Computed values

Formula	Symmetry	Functional	Result
Na2NiRhO6 (sodium nickel rhodium oxide)	C2/c	r2SCAN+U	density 3.78 g/cc; decomposition energy ΔEd (compound minus competing phases) 106 meV per atom
MnFeF4 (manganese iron fluoride)	P2/m	r2SCAN+U	magnetic moment 0.83 μB per atom
TlFeO2 (thallium iron oxide)	I-4	r2SCAN+U	density 7.32 g/cc
BaSrO2 (barium strontium oxide)	I41/amd	HSEsol	magnetic moment 0.00 μB per atom